Simulation summary

| Formula | System | Functional | Remark | log10(k_max / s⁻¹) at 300 °C in 100 Pa N2, with k_max an upper bound on the rate constant |
|---|---|---|---|---|
| the gas-phase reaction Hf(N(CH3)2)3Cp → Hf(CH3NCH2)(N(CH3)2)Cp + HN(CH3)2 | - | transition-state theory on PBE0-D3(BJ) with Lindemann falloff | the same calculation in ωB97M-V missed its lab check on main-group rates; the saddle lies below the separated products | -0.8 |
| the gas-phase reaction WOI3 → WOI2 + I | - | a collision-limit estimate on ωB97M(2)//PBE0-D3(BJ) with Lindemann falloff | not checked against measurements | -7.6 |
| gas-phase reaction BH2OH → BHOH + H | - | a collision-limit estimate on PBE0-D3(BJ) with Lindemann falloff | not checked against measurements | -24.3 |
| the gas-phase reaction Mo(PhMe)2 → Mo(PhMe) + PhMe | - | a collision-limit estimate on ωB97M-V//PBE0-D3(BJ) with Lindemann falloff | not checked against measurements; unsure, as CCSD(T) disagrees | -10.2 |
| gas-phase reaction MoO2I2 → MoOI2 + O | - | a collision-limit estimate on CCSD(T)//PBE0-D3(BJ) with Lindemann falloff | not checked against measurements | -35.7 |
| the gas-phase reaction SiI3N(C(CH3)(NCH(CH3)2))(CH(CH3)2) → SiI2N(C(CH3)(NCH(CH3)2))(CH(CH3)2) + I | - | a collision-limit estimate on ωB97M(2)//PBE0-D3(BJ) with Lindemann falloff | not checked against measurements | -6.2 |
| gas-phase reaction MoCp(CO)2(NO) → MoCp(CO)2 + NO | - | a collision-limit estimate on ωB97M(2)//PBE0-D3(BJ) with Lindemann falloff | not checked against measurements; a ground state's spin is unsure | -13.7 |
| gas-phase reaction SiH3OCH3 → SiH2OCH3 + H | - | a collision-limit estimate on r²SCAN-D4//PBE0-D3(BJ) with Lindemann falloff | not checked against measurements | -16.4 |
| gas-phase reaction WOF4 → WF4 + O | - | a collision-limit estimate on CCSD(T)//PBE0-D3(BJ) with Lindemann falloff | not checked against measurements; the products need a change of spin | -44.9 |
| gas-phase reaction Al(dmap)I2 → AlI2 + dmap | dmap: 1-dimethylamino-2-propoxide | a collision-limit estimate on ωB97M(2)//PBE0-D3(BJ) with Lindemann falloff | not checked against measurements | -32.5 |
| gas-phase reaction Co(iPr-amd)2 → Co(iPr-amd) + iPr-amd | iPr-amd: N,N'-diisopropylacetamidinate | a collision-limit estimate on ωB97M-V//PBE0-D3(BJ) with Lindemann falloff | not checked against measurements | -17.1 |
| gas-phase reaction Al(Me-amd)(CH3)2 → Al(CH3NC(CH3)NCH2)(CH3)2 + H | Me-amd: N,N'-dimethylacetamidinate | a collision-limit estimate on PBE0-D3(BJ) with Lindemann falloff | not checked against measurements | -15.2 |
| gas-phase reaction CuF → Cu + F | - | a collision-limit estimate on r²SCAN-D4//PBE0-D3(BJ) with Lindemann falloff | not checked against measurements | -30.5 |
| the gas-phase reaction Al(C2H5)Br2 → Al(CH2)Br2 + CH3 | - | a collision-limit estimate on PBE0-D3(BJ) with Lindemann falloff | not checked against measurements | -12.7 |
| gas-phase reaction ZrBr3 → ZrBr2 + Br | - | a collision-limit estimate on r²SCAN-D4//PBE0-D3(BJ) with Lindemann falloff | not checked against measurements; a ground state's spin is unsure | -26.4 |
| gas-phase reaction BHI2 → BHI + I | - | a collision-limit estimate on CCSD(T)//PBE0-D3(BJ) with Lindemann falloff | not checked against measurements | -18.8 |